Calculated properties

| compound | space group | case | functional | E − E(P-3m1 order, 67% unlike pairs) [meV/atom] |
|---|---|---|---|---|
| Fe-Mo compound FeMo2 | P-3m1 | P-3m1 ordered phase, 42% dissimilar pairs | EAM (force field) | 53.09 |